Ca3AlN3 (P21/c): theory against experiment

### Density
| source | value | notes |
|---|---|---|
| r²SCAN+rVV10 | 3.11 g/cm³ | calculated |
| r²SCAN | 3.09 g/cm³ | calculated |
| expt. | 2.993 g/cm³ | monoclinic, single crystal, calculated from X-ray cell |